{"compound": "Si2N2O", "space_group": "Cmc21", "method": "LAK", "hole effective mass (harmonic mean over directions) [m₀]": 2.361}